First-principles data

formula & symmetry & case & functional & result \\
\hline
ordered In$_{0.5}$Ga$_{0.5}$Sb & Cm & - & MACE-MPA-0 (machine-learned potential) & volume 33 A^3/atom \\
ordered LiIn$_{0.5}$Al$_{0.5}$Se$_{0.5}$S$_{1.5}$ & P1 & biaxially strained by +0.8% in the (001) plane & r2SCAN & volume 22 A^3/atom \\
Ba$_2$HfOS$_3$ & Immm & - & AM05 & volume 24 A^3/atom \\
ordered In$_{0.4}$Al$_{0.6}$As & I$\bar{4}$m2 & under 4 GPa pressure & r2SCANh & volume 24 A^3/atom \\
Ta$_3$W & P2/m & - & WC & N(E) within ~0.2 eV of E$_F$ 1.016 states/eV per atom; Fermi velocity averaged over the Fermi surface 4.848 10⁵ m/s \\
ordered In$_{0.2}$Al$_{0.8}$N & I$\bar{4}$ & - & r2SCAN & Hill shear modulus 113.5 GPa; isotropic Young's modulus in the Voigt–Reuss–Hill (VRH) scheme 285.3 GPa; elastic tensor component C$_{11}$ 317.5 GPa; elastic tensor component C$_{12}$ 115.5 GPa; elastic tensor component C$_{13}$ 152.9 GPa \\
tantalum monophosphide (TaP) & I4$_1$md & +1.6% equibiaxial strain in (001), other strain components zero & vdW-DF2 & lowest q = 0 optical phonon frequency ν$_{opt}$ (minus sign if imaginary) 118.9 1/cm \\
ordered Mg$_{0.75}$Hg$_{0.25}$Te & R3m & - & MACE-MPA-0 (machine-learned potential) & formation energy from the elements -0.7 eV/atom \\